Computed values

orthorhombic V2Pt [Pnma], no spin
functional: DFT-PBE
mass density: 11.43 g/cm^3
cohesive energy: 5.71 eV/atom
DOS at EF: 1.72 per eV per atom

Eu3Pd4As4 [Pmmm]
functional: DFT (r2SCAN)
mass density: 8.58 g/cm^3
energy relative to competing phases: -12 meV atom⁻¹
cohesive energy: 4.17 eV/atom
DOS at EF: 0.65 per eV per atom

CsRbPtAs2 [Cmcm]
functional: r²SCAN+rVV10
mass density: 6.01 g/cm^3
energy relative to competing phases: -15 meV atom⁻¹
cohesive energy: 3.41 eV/atom

monoclinic GeSbAsTe [Pm]
functional: vdW-DF3-opt2
mass density: 6.22 g/cm^3
energy relative to competing phases: 40 meV atom⁻¹
DOS at EF: 0.02 per eV per atom

tetragonal U2ScSb3As2 [I4/mmm]
functional: r²SCAN+rVV10
mass density: 8.69 g/cm^3
energy relative to competing phases: 41 meV atom⁻¹
cohesive energy: 4.69 eV/atom
DOS at EF: 0.28 per eV per atom

Ta5BAs3 [P63/mcm]
functional: DFT-PBE
mass density: 13.47 g/cm^3
energy relative to competing phases: 213 meV atom⁻¹
cohesive energy: 6.57 eV/atom
DOS at EF: 0.47 per eV per atom

Ba4O3(OH)2 [P-3m1]
functional: r²SCAN+rVV10
mass density: 5.29 g/cm^3
energy relative to competing phases: 42 meV atom⁻¹
cohesive energy: 4.93 eV/atom

chalcopyrite CuAlS2
functional: DFT-PBE
mass density: 3.42 g/cm^3
energy relative to competing phases: -69 meV atom⁻¹
cohesive energy: 4.09 eV/atom
measured: density 3.47 g/cm³ (chalcopyrite)

Th7Ni3 [P63mc]
functional: DFT-PBE
mass density: 11.45 g/cm^3
energy relative to competing phases: -19 meV atom⁻¹
cohesive energy: 6.11 eV/atom
DOS at EF: 1.21 per eV per atom

Cs2NiBr6 [Fm-3m]
functional: DFT-PBE
mass density: 4.10 g/cm^3
energy relative to competing phases: 7 meV atom⁻¹
cohesive energy: 2.59 eV/atom

tetragonal Rb3LaF6 [P4_2/mcm]
functional: DFT (r2SCAN)
mass density: 4.13 g/cm^3
energy relative to competing phases: 55 meV atom⁻¹
cohesive energy: 4.64 eV/atom

tetragonal Na3MnPO [P4/nmm]
functional: DFT (r2SCAN)
mass density: 2.82 g/cm^3
energy relative to competing phases: 94 meV atom⁻¹
cohesive energy: 3.08 eV/atom

PbF3 [Cmme]
functional: r²SCAN+rVV10
mass density: 7.70 g/cm^3
cohesive energy: 3.79 eV/atom

tetragonal Na2Be4SiP2 [I4/mmm]
functional: LAK
mass density: 2.20 g/cm^3
energy relative to competing phases: 130 meV atom⁻¹

cubic Lu3InN4 [Pm-3m]
functional: DFT (r2SCAN)
mass density: 10.86 g/cm^3
energy relative to competing phases: 69 meV atom⁻¹
cohesive energy: 5.79 eV/atom
DOS at EF: 0.00 per eV per atom

tetragonal PICl6 [P-42_1m]
functional: r²SCAN+D4
mass density: 2.49 g/cm^3
energy relative to competing phases: -23 meV atom⁻¹
measured: density 2.53 g/cm³ (tetragonal, single crystal, X-ray density from lattice constants, X-ray diffraction)

triclinic Co(AsF6)F2 [P-1]
functional: r²SCAN+U
mass density: 3.72 g/cm^3
energy relative to competing phases: 36 meV atom⁻¹

orthorhombic FeSbO4 [Cmmm]
functional: DFT (r2SCAN)
mass density: 6.03 g/cm^3
energy relative to competing phases: 7 meV atom⁻¹
cohesive energy: 4.70 eV/atom
measured: FeSbO4 (rutile, P42/mnm): density 6 g/cm³ (powder)

tetragonal K8Sb [I4/mmm]
functional: DFT (r2SCAN)
mass density: 1.39 g/cm^3
energy relative to competing phases: 98 meV atom⁻¹
cohesive energy: 1.19 eV/atom
DOS at EF: 0.52 per eV per atom

CsCoO2 [I4122]
functional: r²SCAN+U
mass density: 4.96 g/cm^3
energy relative to competing phases: 47 meV atom⁻¹

LiCe2Cu2Si3 [Cmcm]
functional: DFT (r2SCAN)
mass density: 5.65 g/cm^3
energy relative to competing phases: 39 meV atom⁻¹
cohesive energy: 4.48 eV/atom
DOS at EF: 0.35 per eV per atom

orthorhombic TiWNi2B2 [Pmn2_1]
functional: DFT (r2SCAN)
mass density: 10.06 g/cm^3
energy relative to competing phases: 35 meV atom⁻¹
cohesive energy: 6.31 eV/atom
DOS at EF: 0.16 per eV per atom

trigonal Li2BaMg(PO4)2 [P-3]
functional: DFT (r2SCAN)
mass density: 3.90 g/cm^3
energy relative to competing phases: 0 meV atom⁻¹
cohesive energy: 5.45 eV/atom

orthorhombic BiVO4 [Cmcm]
functional: DFT-PBE
mass density: 5.36 g/cm^3
energy relative to competing phases: 29 meV atom⁻¹
cohesive energy: 5.35 eV/atom
measured: BiVO4 (pucherite, Pbcn): density 6.57 g/cm³